Task: estimate the PBEsol result for monoclinic Mo2Cr3C2 (space group C2/m, no. 12).
Answer: calculated band gap 0.00 eV

Task: estimate the HSE06@PBE result for trigonal ordered AlSe0.75S0.25 (space group P3m1, no. 156).
Answer: calculated minimum direct band gap 3.027 eV

Task: estimate the TM result for tetragonal Fe4IrNiSi2 (space group P-4m2, no. 115).
Answer: average DOS within approximately ±0.2 eV of the Fermi level 0.635 states/eV per atom, spin polarisation of the electronic states near the Fermi level -17.74 % and largest local magnetic moment (spin contribution) 2.711 μB

Q: What does PBEsol give for monoclinic CuCPS (space group Cm, no. 8)?
A: The enthalpy of formation is 0.52 eV/atom.

Task: estimate the rVV10 result for triclinic C18H4Cl4N4S4 (space group P-1, no. 2) (external pressure of 0.5 GPa) (remark: doubtful: the cell isn't fully relaxed).
Answer: calculated minimum direct band gap 1.189 eV

Q: What does SevenNet-0 (machine-learned potential) give for orthorhombic AgHgF5 (space group Immm, no. 71) (remark: doubtful: it relaxed to a cell whose proportions differ from the given one's by over 8%)?
A: The enthalpy of formation is -1.13 eV/atom.

Task: estimate the PBEsol result for NbPt2Al (space group Fm-3m).
Answer: average DOS within approximately ±0.2 eV of the Fermi level 0.776 states/eV per atom and average Fermi velocity 4.457 10⁵ m/s

Q: What does PBEsol+DMFT give for trigonal VFeGaC (space group P-3m1, no. 164)?
A: The maximum dynamically screened moment of a d shell in the paramagnetic state is 0.946 μB, the maximum equal-time d-shell moment is 1.895 μB and the quasiparticle mass enhancement is 2.108.

Task: estimate the r²SCAN result for rhombohedral MgNi2TaO6 (space group R3, no. 146).
Answer: mean atomic volume 10.2 Å³/atom

Q: What does PBEsol+D3 give for tetragonal Ga3PAs2 (space group I-4m2, no. 119)?
A: The frequency of the lowest Γ-point optical mode (negative values denote imaginary frequencies) is 69.61 cm⁻¹.

Task: estimate the PBEsol result for rhombohedral BaCoSe2O8 (space group R-3, no. 148) (magnetic configuration: parallel).
Answer: total magnetic moment per atom 0.25 μ_B/atom

Q: What does AM05 give for trigonal WSi4C5 (space group P3m1, no. 156)?
A: The average DOS within approximately ±0.2 eV of the Fermi level is 0.173 states/eV per atom.